r²SCAN ΔSCF on r²SCAN+rVV10 geometries predicts that a surface Zr atom (bonded to 6 O, and to Cl of the adsorbate; 0.8 Å below the adsorbate-free surface's top heavy atom; one of 2 alike) beside reacted SiMe3Cl (split into C3H9Si (on O) and Cl (on Zr)) on bare monoclinic ZrO2(-111) (coverage 0.75 per nm²) (remark: its lab check passed, but had no case like this; other products may be lower; less sure for a transition metal in a compound) has a Zr 3d5/2 binding energy shift relative to the substrate peak of -0.04 eV, an initial-state part of BE(Zr 3d5/2) − BE(substrate Zr 3d5/2) of -0.13 eV and a final-state term of ΔEB(Zr 3d5/2) relative to the substrate peak of 0.09 eV.